crystal & symmetry & case & functional & mean in-plane stress, positive in tension [GPa] \\
\hline
WMoTe4 & P-6m2 & +1.6% biaxial strain in the (0001) plane, other dimensions held & rev-vdW-DF2 & 2.353 \\
Sn$_{2}$GeSeTe$_{2}$ & P-3m1, #164 & -1.6% biaxial strain in the (0001) plane & BLYP & -1.156 \\
MgLa$_{2}$Ni$_{2}$ & P4/mbm, #127 & +2% biaxial strain in the (001) plane & DFT-PBEsol & 1.312 \\
NiAl$_{2}$In & P2/m, #10 & -2.4% biaxial strain in the (001) plane & DFT-PBE & -3.103 \\
Pb$_{4}$C$_{3}$Ge & P-4m2, #115 & -1.5% biaxial strain in the (001) plane & revPBE+D3(BJ) & -1.354 \\
Ag6Cu6Sn3Sb & Pmm2 & -3% biaxial strain in the (001) plane & DFT-PBEsol & -3.141 \\
Ba2TiSnO6 & Pmm2 & +2.4% biaxial strain in the (100) plane, other dimensions held & DFT-PBE & 5.983 \\
Cd$_{2}$AsCl & P3m1, #156 & +2.4% biaxial strain in the (0001) plane, other dimensions held & DFT-PBE & 1.859 \\